Calculated properties

Task: estimate the r2SCAN+rVV10 with HSE06 band edges result for the AlF$_3$(01-12)/InNbO$_4$(010) heterojunction.
Answer: VBM of AlF$_3$ relative to InNbO$_4$ -2.70 eV and CBM of AlF$_3$ relative to InNbO$_4$ 3.17 eV

Q: What does PBEsol give for SnBa$_{11}$O$_{12}$ in Cm?
A: The crystallographic density D$_x$ is 6.17 g/cm^3 and the energy relative to competing phases is 15 meV atom⁻¹.

Task: estimate the r2SCAN+rVV10 with HSE06 band edges result for a Pd(111) contact to phosphorene monolayer (remark: the sheet didn't stay whole; this method failed a lab check: a barrier's change between two contacts, against spectra).
Answer: n-type Schottky barrier height 0.489 eV and p-type Schottky barrier height 1.03 eV

Task: estimate the r2SCAN+rVV10 with HSE06 band edges result for cubic C(100) with a Ta$_2$B(001) overlayer (remark: this method failed a lab check: a barrier's change between two metals on one substrate).
Answer: n-type Schottky barrier height 4.37 eV and p-type Schottky barrier height 0.931 eV

Task: estimate the HSE06 + SOC result for InP/Al$_{0.0625}$Ga$_{0.9375}$As$_{0.5}$Sb$_{0.5}$ grown on InP(001).
Answer: CBM of Al$_{0.0625}$Ga$_{0.9375}$As$_{0.5}$Sb$_{0.5}$ relative to InP 0.223 eV, VBM of InP relative to Al$_{0.0625}$Ga$_{0.9375}$As$_{0.5}$Sb$_{0.5}$ -0.783 eV, calculated band gap E$_g$ of InP 1.38 eV and calculated band gap E$_g$ of Al$_{0.0625}$Ga$_{0.9375}$As$_{0.5}$Sb$_{0.5}$ 0.824 eV

Task: estimate the r2SCAN+rVV10 with HSE06 band edges result for 1L-PbI$_2$/1L-MoO$_3$ (remark: unreliable, as it has next to no gap).
Answer: CBM of PbI$_2$ relative to MoO$_3$ 1.89 eV

Task: estimate the r2SCAN+rVV10 result for R-3m NaTmS2(0001) on Pn-3m SiC2N4(110).
Answer: ideal work of separation 0.407 J m⁻², minimum interfacial distance 2.33 Å and interfacial dipole shift -2.95 eV

Q: What does r2SCAN+rVV10 give for YRh$_2$(110) on cubic ZnS(110)?
A: The minimum interfacial distance is 2.29 Å and the interfacial dipole shift is -0.815 eV.

Task: estimate the r2SCAN+rVV10 with HSE06 band edges result for NaF(100) with a TiN(100) overlayer, lattice match 2 (remark: this method failed a lab check: a barrier's change between two metals on one substrate).
Answer: n-type Schottky barrier height 2.47 eV and p-type Schottky barrier height 6.37 eV

Q: What does r2SCAN+rVV10 give for GaTa$_2$Hf$_4$C$_5$ in P6$_3$/mmc (partner: Cu(111))?
A: The r2SCAN+rVV10 work of adhesion W$_{ad}$ with Cu(111) is 4.61 J m⁻².

Task: estimate the r2SCAN+rVV10 result for Pd(111)/baddeleyite-structured ZrO$_2$(001).
Answer: interfacial distance 1.65 Å

Task: estimate the PBEsol result for a (10-10)-oriented surface of NiZr$_3$Y$_3$Sb$_2$ in P-62m (no spin).
Answer: E$_{vac}$ − E$_F$ 3.22 eV